Calculated properties

## Li-Co-Ni compound LiCo2Ni5 (space group P4/mmm)
DFT-r2SCAN results
mean formation energy of a set of vacancies: 1.51 eV

## monoclinic As2Te3
r2SCAN+rVV10 results
enthalpy of formation: -0.01 eV/atom
lab value: formation enthalpy = -0.0781 eV/atom (298 K)

## La2ZnSnO6 (lanthanum zinc tin oxide) (space group P2_1/c), (11-3) slab
DFT-r2SCAN results
specific surface energy: 1.18 J m-2

## Zr4AlSi (zirconium aluminum silicide) (space group I422), (101) slab
RPBE results
remark: on the first side of (101), next to Al and Zr
dissociation barrier of adsorbed N2 (RPBE): 0.54 eV
E_ads(dissociated N2, adjacent fragments, RPBE): -3.48 eV

## Nb-V-Ga compound Nb18VGa11 (space group C2), dilute V impurity
DFT-PBEsol results
remark: with the V on Nb
dopant solution energy: 0.16 eV
dopant solution energy at the solubility limit: 0.33 eV
dopant relaxation volume: -3.7 Å^3
solute-vacancy binding energy: 0.14 eV

## Li12Ag6In (space group R-3)
DFT-r2SCAN results
volume: 16.6 Å³ per atom

## KY2CuS4 (potassium yttrium copper sulfide) (space group Cmcm)
DFT-r2SCAN results
enthalpy of formation: -1.93 eV/atom

## keithconnite (Pd20Te7)
DFT-r2SCAN results
calculated electronic band gap: 0.00 eV

## Al5Sb3Te3 (space group Pmm2), neutral V_Al defect, Al-rich conditions
r2SCAN+rVV10 results
formation energy: 2.13 eV

## SnZnCu2Te2Se2 (space group C2)
r2SCAN+rVV10 results
volume: 25.4 Å³ per atom

## CoIn7Ga8Al16O48 (space group C2)
DFT-r2SCAN results
enthalpy of formation: -2.50 eV/atom

## SrMnSe2O6 (space group P2_1/c), neutral V_Mn defect
r2SCAN+U results
change in net magnetic moment per vacancy: 3 Bohr magnetons

## orthorhombic FeNdO3
r2SCAN+U, without spin-orbit coupling, over all directions results
conduction-band effective mass: 5.07 m₀

## Fe-Sn compound FeSn4 (space group P4/mmm)
DFT-r2SCAN results
volume: 24.2 Å³ per atom

## post-perovskite MgGeO3 (space group Cmcm), Cr_Ge defect
the study of a defect (r2SCAN, against HSE06's band edges) results
formation energy of the defect with the Fermi level at mid-gap, under growth conditions that favour it: 0.22 eV

## Ta-Zn compound TaZn3 (space group Pm-3m)
DFT-PBEsol results
volume: 14.5 Å³ per atom

## Sb2AsSe2 (space group C2/m)
DFT-r2SCAN results
r2SCAN high-frequency relative permittivity: 18.49

## CuMg2AlSe4 (copper magnesium aluminum selenide) (space group Pmn2_1)
r2SCAN+rVV10 results
calculated electronic band gap: 2.02 eV

## H-LaBO3 (space group P2_1/m)
DFT-r2SCAN results
STH level depth: 1.86 eV
self-trapped hole (STH) binding energy: 0.59 eV
energy level above the VBM of a hole self-trapped on O: 1.86 eV

## BaRh2Ge4S6 (space group Pbca), neutral Rh vacancy
DFT-r2SCAN results
change in net magnetic moment per vacancy: 1 Bohr magnetons

## Y2BiO2 (yttrium bismuth oxide) (space group I4/mmm), (103) slab
r2SCAN+rVV10 results
specific surface energy: 1.00 J m-2

## BaAl2Ge2 (barium aluminum germanide) (space group I4/mmm)
DFT-r2SCAN results
ρ: 4.70 g/cc
energy relative to the most stable decomposition products: 10 meV/atom
E_coh per atom: 3.88 eV/atom
D(EF): 0.18 per eV per atom

## Sr16Cu7WO28 (strontium copper tungsten oxide) (space group P1)
r2SCAN+U results
volume: 14.4 Å³ per atom

## La2MnSb4 (lanthanum manganese antimonide) (space group P-4m2)
r2SCAN+rVV10 results
enthalpy of formation: -0.92 eV/atom